| crystal | symmetry | case | functional | remark | formation energy relative to that of off-center Cl on Ni's site [eV] |
|---|---|---|---|---|---|
| orthorhombic NiSi | Pnma, no. 62 | Cl on Si's site near Si on Ni's site | RPBE | not checked against measurements | -0.18 |